According to HSE06, orthorhombic PbMg2Se2Te in Cmc21 (keeping the Mg2CdSe2Te lattice) has an electron band mass of 0.56 m_0.

According to WC, tetragonal Cs3O4F in I4/mmm has a near-Fermi-level density of states (DOS, window half-width ≈ 0.2 eV) of 1.587 states/eV per atom.

According to PBEsol+DMFT, tetragonal SnZnTi6 in P4/mmm (-1.5% isotropic strain within the (001) plane) has a theoretical bandgap of 0.0 eV.

According to MACE-MPA-0 (machine-learned potential), tetragonal AgAuTi in I4mm (keeping the ScAuAg lattice) has a C11 of 49.14 GPa, a C12 of 71.82 GPa, a C13 of 53.04 GPa, a C33 of 158.1 GPa and a C44 of 43.73 GPa.

At the DD-r²SCANH level, trigonal H8TiN2F6 in P-3m1 (at 1 GPa) shows a theoretical direct gap Eg,dir of 10.28 eV and a median photon energy of the optical transitions of 18.64 eV.

At the PBEsol level, HgAs2 in Pna21 shows a cell volume per atom of 27 Å³/atom.

According to PET-OMat-S (machine-learned potential), orthorhombic NiCuSrP2 in F222 (F222-type ordering) has a VRH shear modulus G of 58.81 GPa, a Hill Young's modulus EH of 144.8 GPa, a largest normal-mode wavenumber at the simulation cell's Brillouin-zone center of 307.0 cm⁻¹, a ΔE relative to the I-4m2 configuration of -5.413 meV/atom, a Poisson's ratio (Voigt–Reuss–Hill average) of 0.231 and a longitudinal sound speed in the polycrystalline material of 5.464 km/s.

At the PBEsol+DMFT level, MnFeSi in Cm shows a theoretical bandgap of 0.0 eV.

At the optB86b-vdW level, orthorhombic Al4RhCoIr in Amm2 (-1% isotropic strain within the (001) plane) shows a near-Fermi-level density of states (DOS, window half-width ≈ 0.2 eV) of 0.410 states/eV per atom.

According to PBEsol, Ga2AlPAs2 in Imm2 (-3% biaxial strain in the (010) plane) has a strain energy per atom of 20.48 meV/atom and an average in-plane stress (tensile positive) of -5.002 GPa.

According to SOGGA, rhombohedral PtPd2CoTe6 in R-3 has a theoretical bandgap of 0.0 eV.

According to MACE-MPA-0 (machine-learned potential), orthorhombic NiPdIr4 in Amm2 has a cell volume per atom of 14 Å³/atom.